{"formula": "B1 indium nitride", "case": "on the lattice of ScN", "xc": "DFT-LDA", "bulk modulus [GPa]": 336, "expt.": "InN (rock-salt, Fm-3m): bulk modulus = 163 GPa (high-pressure phase, zero-pressure value, energy-dispersive XRD)"}
{"formula": "Zr2S2SeTe", "case": "2D form", "xc": "GGA-PBE", "lattice constant a [Å]": 3.773, "lattice constant b [Å]": 6.545, "mean distance to the nearest neighbour [Å]": 2.642, "height between the outermost atoms [Å]": 3.294}